{"formula": "K₂ReI₂Cl₄", "sg": "No. 139", "xc": "r²SCAN+rVV10 shifted to the HSE06 gap", "onset of direct absorption at 1 per μm [eV]": 3.10, "calculated onset above band gap [eV]": 0.27, "onset of direct absorption at 10 per μm [eV]": 3.14, "direct absorption at 589 nm [per μm]": 0.00, "efficiency of an ideal solar cell 0.5 μm thick by direct absorption [%]": 2.7}
{"formula": "C₆H₁₂N₂O₇P₂", "sg": "No. 2", "xc": "r²SCAN+rVV10 shifted to the HSE06 gap", "onset of direct absorption at 1 per μm [eV]": 5.65, "calculated onset above band gap [eV]": 0.09, "onset of direct absorption at 10 per μm [eV]": 5.66, "direct absorption at 589 nm [per μm]": 0.00, "efficiency of an ideal solar cell 0.5 μm thick by direct absorption [%]": 0.0}
{"formula": "FrHo₅S₈", "sg": "No. 12", "xc": "r²SCAN+rVV10 shifted to the HSE06 gap", "remark": "4f levels left out", "onset of direct absorption at 1 per μm [eV]": 3.47, "calculated onset above band gap [eV]": 0.48, "onset of direct absorption at 10 per μm [eV]": 3.83, "direct absorption at 589 nm [per μm]": 0.00, "efficiency of an ideal solar cell 0.5 μm thick by direct absorption [%]": 1.8}
{"formula": "KNaPuF₆", "sg": "No. 163", "xc": "r²SCAN shifted to the HSE06 gap", "onset of direct absorption at 1 per μm [eV]": 6.91, "calculated onset above band gap [eV]": 2.94, "onset of direct absorption at 10 per μm [eV]": 7.46, "direct absorption at 589 nm [per μm]": 0.00, "efficiency of an ideal solar cell 0.5 μm thick by direct absorption [%]": 0.0}
{"formula": "BaErF₅", "sg": "No. 15", "xc": "r²SCAN shifted to the HSE06 gap", "remark": "4f levels left out", "onset of direct absorption at 1 per μm [eV]": 9.74, "calculated onset above band gap [eV]": 0.12, "onset of direct absorption at 10 per μm [eV]": 10.15, "direct absorption at 589 nm [per μm]": 0.00, "efficiency of an ideal solar cell 0.5 μm thick by direct absorption [%]": 0.0}
{"formula": "NaScCl₄", "sg": "No. 15", "xc": "r²SCAN+rVV10 shifted to the HSE06 gap", "onset of direct absorption at 1 per μm [eV]": 5.28, "calculated onset above band gap [eV]": 0.23, "onset of direct absorption at 10 per μm [eV]": 5.49, "direct absorption at 589 nm [per μm]": 0.00, "efficiency of an ideal solar cell 0.5 μm thick by direct absorption [%]": 0.0}
{"formula": "Na₂Ga₂GeO₆", "sg": "No. 12", "xc": "r²SCAN shifted to the HSE06 gap", "onset of direct absorption at 1 per μm [eV]": 5.64, "calculated onset above band gap [eV]": 0.49, "onset of direct absorption at 10 per μm [eV]": 6.14, "direct absorption at 589 nm [per μm]": 0.00, "efficiency of an ideal solar cell 0.5 μm thick by direct absorption [%]": 0.0}
{"formula": "CaV₂(PO₄)₂", "sg": "No. 15", "xc": "r²SCAN+U shifted to the HSE06 gap", "onset of direct absorption at 1 per μm [eV]": 3.74, "calculated onset above band gap [eV]": 0.74, "onset of direct absorption at 10 per μm [eV]": 6.08, "direct absorption at 589 nm [per μm]": 0.00, "efficiency of an ideal solar cell 0.5 μm thick by direct absorption [%]": 0.4}
{"formula": "Rb₄GeSiO₆", "sg": "No. 8", "xc": "r²SCAN shifted to the HSE06 gap", "onset of direct absorption at 1 per μm [eV]": 5.83, "calculated onset above band gap [eV]": 0.70, "onset of direct absorption at 10 per μm [eV]": 6.61, "direct absorption at 589 nm [per μm]": 0.00, "efficiency of an ideal solar cell 0.5 μm thick by direct absorption [%]": 0.0}
{"formula": "C₁₄H₁₂CaN₂O₁₀", "sg": "No. 2", "xc": "r²SCAN+rVV10 shifted to the HSE06 gap", "onset of direct absorption at 1 per μm [eV]": 3.83, "calculated onset above band gap [eV]": 0.09, "onset of direct absorption at 10 per μm [eV]": 3.91, "direct absorption at 589 nm [per μm]": 0.00, "efficiency of an ideal solar cell 0.5 μm thick by direct absorption [%]": 0.3}
{"formula": "CsK₂ScF₆", "sg": "No. 14", "xc": "r²SCAN shifted to the HSE06 gap", "onset of direct absorption at 1 per μm [eV]": 8.64, "calculated onset above band gap [eV]": 0.25, "onset of direct absorption at 10 per μm [eV]": 9.29, "direct absorption at 589 nm [per μm]": 0.00, "efficiency of an ideal solar cell 0.5 μm thick by direct absorption [%]": 0.0}
{"formula": "tetragonal caesium bifluoride", "xc": "r²SCAN shifted to the HSE06 gap", "onset of direct absorption at 1 per μm [eV]": 8.96, "calculated onset above band gap [eV]": 0.34, "onset of direct absorption at 10 per μm [eV]": 10.20, "direct absorption at 589 nm [per μm]": 0.00, "efficiency of an ideal solar cell 0.5 μm thick by direct absorption [%]": 0.0}